atomic oxygen on the Mo monolayer supported on Au/Ag(111) by the mean of r²SCAN and BEEF-vdW => energy of adsorption of oxygen at 1/4 ML surface coverage -4.65 eV, ΔΦ at 1/4 ML -0.39 eV, layer inversion energy for the two outermost layers under adsorbed oxygen 1.7 eV atom⁻¹
O/Re(0001) at +0.5% strain by the mean of r²SCAN and BEEF-vdW => energy of adsorption of oxygen at 1/4 ML surface coverage -3.59 eV, oxygen adsorption energy for the coverage step from 1/4 to 1/2 ML -3.46 eV, oxygen adsorption energy for the coverage step from 1/2 to 1 ML -3.01 eV, ΔΦ at 1/4 ML 0.13 eV, ν_⊥(O) at 1/4 ML 532 cm^-1, layer inversion energy for the two outermost layers under adsorbed oxygen 0.00 eV atom⁻¹
oxygen diffusion step along Si³⁺-AlH-Ge, with AlH in place of the bridging oxygen and germanium in place of the other Si³⁺, at the model D interface between (110) silicon and SiO2 (crossing 22, Si-O-Si bond angle of 145°) by HSE06 (CP2K, on relaxed structures) => reaction energy of the hop 1.62 eV
Cu Σ5(210) grain boundary by LDA (SIESTA, on a learned potential's structure, single-ζ) => specific grain boundary resistance 0.14 fΩ m²
C-decorated (11-22) grain boundary of Ru (interstitial site no. 1) by LDA (CP2K, on a learned potential's structure) => specific grain boundary resistance 0.427 fΩ m²
FH2Si-NH2 bond activation by insertion of AlH by ωB97M-V (PySCF, def2-TZVPD) => complex binding energy 53.16 kJ mol⁻¹
oxygen on a monolayer of Tc on Os(0001) by the mean of r²SCAN and BEEF-vdW => energy of adsorption of oxygen at 1/4 ML surface coverage -3.73 eV, oxygen adsorption energy for the coverage step from 1/4 to 1/2 ML -3.36 eV, oxygen adsorption energy for the coverage step from 1/2 to 1 ML -2.98 eV, ΔΦ at 1/4 ML 0.08 eV, ν_⊥(O) at 1/4 ML 512 cm^-1, layer inversion energy for the two outermost layers under adsorbed oxygen 0.41 eV atom⁻¹
W Σ9(114) GB + O (interstitial, site 1) by HSE06 (our DFT code, on a learned potential's structure, coarse mesh) => GB segregation energy E_seg per defect -2.34 eV, grain boundary excess energy 1.06 J/m^2
substitutional Sn on Si site 1 (2 Ge and 2 Si neighbors) in layer 4 of the a-Ti0.50(Si,Ge)0.50/Si0.5Ge0.5 interface (sample 13) by r²SCAN (our DFT code, on VASP's structure, k points: 4, spin orbit: False) => dopant segregation energy referenced to the bulk -0.03 eV, electron injection barrier shift -0.05 eV
Σ = 3 (111) boundary in elemental molybdenum by r2SCAN => excess volume 0.283 Å, specific grain boundary resistance 0.748 fΩ m²
O-decorated (11-24) grain boundary of Ru (interstitial site no. 2) by PET-MAD (a learned potential) => GB segregation energy E_seg per defect -1.04 eV, excess volume 0.504 Å
substitutional B on Si site 1 of plane 2, with 4 Si nearest neighbors, in sample 3 of an amorphous Ni0.50Si0.50 contact to Si by r2SCAN => volume change on adding the dopant -10.5 Å^3, residual energy following removal of the dopant impurity 0.00081 eV, magnitude of the residual volume change after removing the dopant 0.080 Å^3